First-principles data

We ran r2SCAN on r2SCAN+rVV10 geometries on the adsorbed product of the step O-H* + B(OEt)3 → O-B(OEt)2* + EtOH on α-cristobalite SiO₂(101) slab with single (Q3) silanols at a coverage of 4.9 nm⁻² (coverage = 0.61/nm2) (remark: the product may have lower forms) and found that its shift of the vacuum level by the adsorbate (relative to the adsorbate-free surface) is -0.28 eV.
When intact adsorbed aniline on hydroxylated α-Al2O3(1-102), with 4.1 terminal OH and 4.1 bridging OH per nm² (coverage 0.82 per nm²) is calculated with r2SCAN on r2SCAN+rVV10 geometries, the shift of the vacuum level by the adsorbate (relative to the adsorbate-free surface) is -0.33 eV.
When intact adsorbed HexSH on TiO₂(001) (anatase, hydroxylated, terminal OH at 4.7 nm⁻²) (coverage = 0.78/nm2) is calculated with r2SCAN on r2SCAN+rVV10 geometries (remark: the real surface's full reconstruction is left out), the shift of the vacuum level by the adsorbate (relative to the adsorbate-free surface) is -0.58 eV.
We ran r2SCAN on r2SCAN+rVV10 geometries on reacted H2O2 (split into 2 × OH (on Si)) on H-terminated Si(110) (one H per top-layer Si atom) (coverage = 0.80/nm2) (remark: other products may be lower) and found that its shift of the vacuum level by the adsorbate (relative to the adsorbate-free surface) is -0.27 eV.
When intact adsorbed AlMe2Cl on (101̄0) surface of β-Si₃N₄ with NH₂ and NH coverages of 4.5 and 4.5 nm⁻² (coverage = 0.76/nm2) is calculated with r2SCAN on r2SCAN+rVV10 geometries, the shift of the vacuum level by the adsorbate (relative to the adsorbate-free surface) is 0.57 eV.
When intact adsorbed SiH2 on amorphous HfO2 with 6.7 OH per nm² (coverage 0.84 per nm²) is calculated with r2SCAN on r2SCAN+rVV10 geometries (remark: one small patch, and a learned potential made the glass; at best metastable, as a reacted form is lower; a bond of the surface opens), the shift of the vacuum level by the adsorbate (relative to the adsorbate-free surface) is 0.11 eV.
We ran r2SCAN on r2SCAN+rVV10 geometries on reacted HCl (split into Cl (on Y) and H (on O)) on Y₂O₃(111) (bixbyite, clean surface) (coverage = 0.52/nm2) (remark: other products may be lower) and found that its shift of the vacuum level by the adsorbate (relative to the adsorbate-free surface) is 0.05 eV.
When reacted H2O2 (split into O2 (on Ga) and 2 × H (on O)) on bare β-Ga₂O₃ (010) surface (coverage = 0.73/nm2) is calculated with r2SCAN on r2SCAN+rVV10 geometries (remark: the surface is metastable, as it has a lower form; other products may be lower), the shift of the vacuum level by the adsorbate (relative to the adsorbate-free surface) is 0.14 eV.
When the adsorbed product of the step O-SnCl3* + H2O → O-SnCl2(OH)* + HCl (earlier: SnCl4 binds at O-H and loses Cl as HCl) on hydroxylated wurtzite ZnO(0001) (5.6 bridging OH/nm²) (coverage = 0.92/nm2) is calculated with r2SCAN on r2SCAN+rVV10 geometries (remark: the slab has an unscreened polarization field; the product may have lower forms), the shift of the vacuum level by the adsorbate (relative to the adsorbate-free surface) is 2.14 eV.
When reacted W(CO)6 (split into C5O5W (on Ge) and CO (on Ge)) on clean Ge(100)-p(2×2) surface with asymmetric dimers (coverage = 0.78/nm2) is calculated with r2SCAN on r2SCAN+rVV10 geometries (remark: other products may be lower), the shift of the vacuum level by the adsorbate (relative to the adsorbate-free surface) is 0.49 eV.
When intact adsorbed AlEt3 on clean (101̄0)-oriented GaN surface (coverage = 1.01/nm2) is calculated with r2SCAN on r2SCAN+rVV10 geometries (remark: at best metastable, as a reacted form is lower), the shift of the vacuum level by the adsorbate (relative to the adsorbate-free surface) is -0.62 eV.
We ran r2SCAN on r2SCAN+rVV10 geometries on reacted SiH2Cl2 (split into ClH2Si (on Ge) and Cl (on Si)) on bare Si0.5Ge0.5(100), with buckled dimers (p(2×2)) (coverage 0.82 per nm²) (remark: one random arrangement of the alloy; other products may be lower) and found that its shift of the vacuum level by the adsorbate (relative to the adsorbate-free surface) is 0.04 eV.
We ran r2SCAN on r2SCAN+rVV10 geometries on the adsorbed product of the step N-AlEt2* + N2H4 → N-AlEt(NHNH2)* + C2H6 (earlier: AlEt3 monomer binds at N-H and loses Et as C2H6) on AlN(101̄0) slab with each top Al terminated by a single NH₂ and each top N by a single H (coverage = 1.08/nm2) (remark: the product may have lower forms) and found that its shift of the vacuum level by the adsorbate (relative to the adsorbate-free surface) is 0.11 eV.
We ran r2SCAN on r2SCAN+rVV10 geometries on reacted AlMe2(OiPr) (split into C4H10AlO (on Cu and O) and CH3 (on O)) on bare Cu2O(111) (coverage 0.81 per nm²) (remark: another termination may be more stable; the surface is metastable, as it has a lower form; includes a rearrangement of the slab; other products may be lower) and found that its shift of the vacuum level by the adsorbate (relative to the adsorbate-free surface) is -0.77 eV.
When the adsorbed product of the step MoO2Cl2 → MoO2Cl* + Cl* on bare InAs(110) (coverage 0.64 per nm²) is calculated with r2SCAN on r2SCAN+rVV10 geometries (remark: the product may have lower forms), the shift of the vacuum level by the adsorbate (relative to the adsorbate-free surface) is 0.31 eV.
When intact adsorbed HfCl4 on bare zinc-blende ZnS(110) (coverage 0.82 per nm²) is calculated with r2SCAN on r2SCAN+rVV10 geometries, the shift of the vacuum level by the adsorbate (relative to the adsorbate-free surface) is 0.52 eV.
When intact adsorbed iPrOH on clean (110)-oriented InP surface (coverage = 0.68/nm2) is calculated with r2SCAN on r2SCAN+rVV10 geometries, the shift of the vacuum level by the adsorbate (relative to the adsorbate-free surface) is -0.56 eV.
We ran r2SCAN on r2SCAN+rVV10 geometries on the adsorbed product of the step O-H* + AlCl3 → O-AlCl2* + HCl on hydroxylated monoclinic ZrO2(001), with 7.5 bridging OH per nm² (coverage 0.93 per nm²) (remark: the product may have lower forms) and found that its shift of the vacuum level by the adsorbate (relative to the adsorbate-free surface) is 0.91 eV.
We ran r2SCAN on r2SCAN+rVV10 geometries on adsorbed InCp (with a ligand detached from its metal) on bare amorphous InGaZnO4 (coverage 0.86 per nm²) (remark: one small patch, and a learned potential made the glass; partly dissociated, with a bond stretched by over 18%) and found that its shift of the vacuum level by the adsorbate (relative to the adsorbate-free surface) is -0.63 eV.